Task: estimate the HSE06+BSE result for a (112̄0) slab of HgGeSe (space group P3m1) (3.9 Å film).
Answer: binding energy of the first direct exciton 0.574 eV and lowest bright exciton energy 1.178 eV

Task: estimate the LDA result for the (010) surface of Si3Ge2Sn (space group Cm) (8.0 Å film, hydrogen-capped).
Answer: CBM depth below vacuum 3.45 eV

Task: estimate the r2SCAN+D4 result for a 2D form of strontium iodide (SrI₂) (space group R3̄m) (1 layer).
Answer: directional harmonic mean hole mass ⟨1/mh*⟩⁻¹ 0.763 m₀

Task: estimate the HSE06 result for a 2D form of CdPb₂O₂I₂ (space group C2/m) (2 layers).
Answer: calculated bandgap energy 3.16 eV